Calculated properties

Within r²SCAN+rVV10, PbPtS (P2_13) (temperature: 300) is found to have a κ_L along c at 300 K (r2SCAN-BTE) of 9.85 W m-1 K-1.

Within r2SCAN, RbKHfTaON3 (Pbca) is found to have a r2SCAN-BTE phonon thermal conductivity at 300 K, maximised over all directions of 0.90 W m-1 K-1.

zinc-blende BP (F-43m) was studied in r2SCAN, where its D_calc equals 2.97 g/cm^3, its signed distance to the hull of all other phases (positive above) equals -294 meV atom⁻¹ and its crystal binding energy relative to isolated atoms equals 5.27 eV atom⁻¹. Experiment gives it a density of 2.97 g/cm³ (cubic) and a cohesive energy of 984 kJ/mol (heats of formation).

Within r²SCAN+rVV10 with independent particles and HSE06's gap, KCdCl3 (Pnma) (gap: HSE06, wavelength: 589, thickness: 500) is found to have a variation of the optical absorption onset with polarisation of 0.29 eV, an α at λ = 589 nm of 0.00 per μm, a maximum theoretical power conversion efficiency (PCE) of a solar absorber layer 500 nm thick of 0.0 %, an independent-particle electronic dielectric constant of 3.10 and an Abbe number of 40.3.

Within HSE06, NaAgSb2 (P2_12_12_1) is found to have a magnetization M of 0.00 Bohr magnetons per atom.

Bi2NiMnO6 (bismuth nickel manganese oxide) (C2/c) was studied in r²SCAN+U, where its electron DOS mass equals 0.66 m₀, its valence-band DOS effective mass equals 2.58 m₀, its smallest vertical gap to the next band up among states near the conduction band edge equals 0.55 eV, its effective electron mass m_n* in the direction of lowest mass equals 0.63 m₀, its electron effective mass in the heaviest direction equals 0.68 m₀ and its magnitude of the exchange splitting of the conduction band edge equals 1.20 eV.

Within r2SCAN, Nb3GaC (Cmcm) is found to have a minimum over directions of the phonon-limited resistivity ρ at 300 K (r2SCAN, with SOC correction if any) of 37.62 μΩ-cm.

Within linear response in r²SCAN, TaNb3C4 (Pm-3m) is found to have an electron-phonon mass enhancement parameter λ of 0.99.

Within r2SCAN, the RhPdAl2(221) surface (Fm-3m) is found to have a WF of 4.53 eV.

Within r2SCAN, Li2ScTiB6 (P-6m2) is found to have a D_calc of 2.81 g/cm^3, a signed distance to the hull of all other phases (positive above) of 24 meV atom⁻¹, a crystal binding energy relative to isolated atoms of 5.58 eV atom⁻¹ and a DOS at the Fermi level of 0.24 per eV per atom.

Ti16Co13 (I-43m) was studied in r2SCAN, where its magnetization M equals 0.00 Bohr magnetons per atom.

Rb2SrBeI4Br2 (Cmc2_1) was studied in r2SCAN, where its average volume per atom equals 42.1 A^3/atom.